| compound | space group | method | remark | result |
|---|---|---|---|---|
| FrKTiCl6 | F-43m | r2SCAN meta-GGA | doubtful | m_h* (harmonic average over directions) 2.000 m_0 |
| NbTaSnO6 | Cm | r2SCAN meta-GGA | doubtful | m_h* (harmonic average over directions) 2.269 m_0 |
| Ga2InCd3Sb3S3 | Cm | r2SCAN meta-GGA | - | m_h* (harmonic average over directions) 0.113 m_0; highest zone-center phonon frequency of the computed cell 299.5 cm⁻¹; formation energy referenced to the R3m phases of CdGaSbS and CdInSbS -0.785 meV per atom |
| Zn2Hg2BeTe5 | R3m | GGA-PBEsol | - | m_h* (harmonic average over directions) 0.095 m_0; G_VRH 19.96 GPa; E_VRH 52.49 GPa; c11 73.92 GPa; c12 31.92 GPa |